First-principles data

According to AM05, ordered Cd₀.₅Zn₀.₅S (R3m) (uniaxial [0001] strain of -0.8%) has an E_strained − E_unstrained of 0.388 meV atom⁻¹ and an axial stress under uniaxial loading (tensile positive) of -0.720 GPa.

According to DFT-PBEsol, MgBePb₂P₂As₂ (P1) has a Debye temperature (elastic) of 247.3 K.

At the r²SCAN+rVV10 level, TiSeTe (C2/m) (on the lattice of HfSeTe) shows a lowest q = 0 optical phonon frequency ν_opt (minus sign if imaginary) of 73.41 cm^-1.

According to DFT-r2SCAN, BaLaAu₂Sn₂ (P3̄m1) has a lattice constant a of 4.824 angstrom, a unit-cell parameter c of 8.609 angstrom, a mass density of 8.687 g/cm^3, a mean distance to the closest neighbouring atom of 3.023 angstrom, a minimum first-shell coordination distance d_min of Ba of 3.679 angstrom and a maximum first-shell Ba–neighbour separation r_max of 4.305 angstrom.

According to PBEsol+D3, Al4SeS5 (Cm) (remark: doubtful: it includes the strain energy of another functional's geometry) has a mixing enthalpy with respect to P3m1 Al₂Se₃ and P3m1 Al₂S₃ of 1.635 meV atom⁻¹.

According to DFT-HSE06, Ti3ZnAl2 (P4/mmm) has a lowest q = 0 optical phonon frequency ν_opt (minus sign if imaginary) of 113.1 cm^-1.

According to r²SCAN+D3(BJ)-ATM, SrCuGe (P6₃/mmc) has a V/N of 23 A^3/atom.

According to MACE-MPA-0 (machine-learned potential), CdGa₂O₄ (Imma) has a Debye temperature (elastic) of 453.5 K.